Simulation summary

When Hg3Al6Ge2SiAs12 [I222] is calculated with r2SCAN with spin-orbit coupling, the valence-band-edge spin splitting calculated with r²SCAN is 0.000 meV, the r²SCAN linear spin-splitting constant α$_{VBM}$ is 0.21 eV Å, the r2SCAN Rashba fraction of the VBM spin texture is 0.00 %, the conduction-band-edge spin splitting calculated with r²SCAN is 0.000 meV and the r2SCAN k-linear spin-splitting coefficient at the CBM is 0.15 eV Å.